When monoclinic C2H3KN4O4 (P21/c) is calculated with r2SCAN+rVV10, the electron effective mass mn* (density of states) is 12 m_e, the effective density of states in the conduction band at 300 K is 1e+21 per cm³, the energy offset of the second conduction band from the first is 0.00 eV, the mh is 6.6 m_e, the m*_DOS,h is 8.2 m_e and the effective valence band density of states (300 K) is 5.9e+20 per cm³.
When orthorhombic trilithium hexafluorovanadate (Li3VF6) (Pna21) is calculated with r2SCAN+U, the E_VBM − E_VBM(opposite spin) is 3.38 eV and the spin splitting between the conduction band edges is 1.24 eV.